Within LAK on r2SCAN geometries, an O atom (bonded to 2 In and 1 Ga; 2.86 Å from the defect) at an O vacancy (charge 0; the missing O was bonded to 2 Ga and 1 Zn; nearest metals Zn at 1.5 Å, Ga at 1.5 Å, Ga at 2.6 Å, In at 3.3 Å and In at 3.8 Å) in a-InGaZnO₄ at a low density of 5.24 g/cm³ (remark: such values missed their lab check; a learned potential made the glass; includes a lasting rearrangement of the glass; the sign means little, as η is near 1) is found to have a nuclear quadrupole coupling constant C_Q of ¹⁷O of 2.65 MHz.